BaAgSn (P4/nmm), (100) surface, 4.9 Å film; r2SCAN meta-GGA; work function φ: 2.67 eV
cubic Pd2ZrMg (Fm-3m, no. 225), (110) surface plane, thickness t = 6.9 Å; r2SCAN+D3(BJ)-ATM; work function φ: 3.99 eV
La6ZnGa5 (Immm), (001) surface, 7.9 Å film; DFT (PBEsol); work function φ: 3.36 eV
tetragonal CoTi4Ge3 (I4/mcm, no. 140), (101) surface plane, thickness t = 8.8 Å; r2SCAN+rVV10; work function φ: 4.15 eV
tetragonal Co2NbSc (P4/mmm, no. 123), (110) surface plane, thickness t = 8.6 Å; r2SCAN meta-GGA (remark: doubtful); work function φ: 3.96 eV
tetragonal MoWTa6 (I4/mmm, no. 139), (100) surface plane, thickness t = 4.6 Å; r2SCAN meta-GGA; work function φ: 4.66 eV
Nb4Sn3 (I4/mmm), (101) surface, 3.5 Å film; HISS; work function φ: 3.68 eV
cubic CuFeHf2 (Fm-3m, no. 225), (110) surface plane, thickness t = 6.7 Å; r2SCAN+rVV10; work function φ: 4.22 eV